Computed values

Mo(s) formation from Mo(C6H6)2(g) and 10 O3(g) with 12 CO2(g) and 6 H2O(g) as by-products
functional: CCSD(T) with measured sublimation enthalpies
ΔH_rxn(298 K): -82.67 eV

the reaction TiBr4(g) + 2 SiHCl3(g) + 4 H2(g) → TiSi2(s) + 4 HBr(g) + 6 HCl(g)
functional: CCSD(T) with measured sublimation enthalpies and rev-vdW-DF2's formation energy of the solid
ΔH_rxn(298 K): 6.90 eV

the reaction 1/2 Al(C2H5)3(g) + 1/2 [Cu(Me-amd)]2(g) → Cu(s) + 1/2 Al(Me-amd)(C2H5)2(g) + 1/2 HMe-amd(g) + 1/2 C2H4(g), HMe-amd: N,N'-dimethylacetamidine, Me-amd: N,N'-dimethylacetamidinate
functional: ωB97M-V with measured sublimation enthalpies
remark: this method missed its lab check
ΔH_rxn(298 K): -0.96 eV

deposition of solid W from WBr5 vapor and 5/3 equiv of gaseous (CH3)2NNH2 with 5/3 CH3NCH2, 5/6 N2 and 5 HBr as gas-phase byproducts
functional: CCSD(T) with measured sublimation enthalpies
ΔH_rxn(298 K): 0.18 eV

reaction Ir(cod)Cp(g) + 2 chd(g) → Ir(s) + 3 C6H6(g) + 7/2 C2H2(g) + 4 H2(g), chd: 1,3-cyclohexadiene, cod: 1,5-cyclooctadiene
functional: CCSD(T) with measured sublimation enthalpies
ΔH_rxn(298 K): 6.76 eV

the reaction Ni(Me-amd)2(g) + 4 H2O2(g) → Ni(s) + 4 CO2(g) + 4 HCN(g) + 11 H2(g), Me-amd: N,N'-dimethylacetamidinate
functional: CCSD(T) with measured sublimation enthalpies
ΔH_rxn(298 K): -6.37 eV

reaction NiCp(NO)(g) + 2 SiH3N(CH3)2(g) → NiSi2(s) + 3/5 CpH(g) + C2H2(g) + 3 HCN(g) + CO(g) + 36/5 H2(g)
functional: ωB97M(2) with measured sublimation enthalpies and rev-vdW-DF2's formation energy of the solid
remark: the same calculation in ωB97M-V missed its lab check
ΔH_rxn(298 K): 5.01 eV

reaction NiCp(NO)(g) + Al(CH3)3(g) → NiAl(s) + CpH(g) + CO(g) + 1/2 N2(g) + 2 CH4(g)
functional: CCSD(T) with measured sublimation enthalpies and rev-vdW-DF2's formation energy of the solid
ΔH_rxn(298 K): -3.56 eV